transition-state theory on ωB97M-V//r2SCAN+rVV10 predicts that tetrakis(ethylmethylamido)hafnium adsorbed on dried amorphous SiO2, with strained, exposed Si and 1.4 free OH per nm² (1.45 nm² cell, gas at 10 Pa) (remark: not checked against measurements; one patch of a glass that a learned potential made; the slab has a lower form) has a log10 of the fractional coverage of physisorbed or chemisorbed intact molecules in equilibrium with the gas at 250 °C, not counting reactions of 0.0.